First-principles data

| Crystal | Space group | Theory | Result |
|---|---|---|---|
| ScGaSi | Cmcm | r2SCAN meta-GGA | Si 3p orbital occupancy per atom 2.9; EF-referenced center of mass of the occupied Si 3p partial DOS -3.31 eV |
| Li2TaNbS4 | P-6m2 | r2SCAN meta-GGA | Ta 5d orbital occupancy per atom 4.0; Nb 4d orbital occupancy per atom 4.2; occupied Nb 4d band centre relative to the VBM -3.75 eV; S 3p orbital occupancy per atom 4.7; occupied S 3p band centre relative to the VBM -4.83 eV |
| Sr2InHfO6 | P21/c | r2SCAN meta-GGA | In 5s orbital occupancy per atom 0.5; EF-referenced center of mass of the occupied In 5s partial DOS -4.82 eV; In 5p orbital occupancy per atom 0.7; EF-referenced center of mass of the occupied In 5p partial DOS -2.90 eV; Hf 5d orbital occupancy per atom 1.8; EF-referenced center of mass of the occupied Hf 5d partial DOS -2.53 eV |
| ZrCu4In | F-43m | r2SCAN meta-GGA | In 5p orbital occupancy per atom 2.8; EF-referenced center of mass of the occupied In 5p partial DOS -3.73 eV |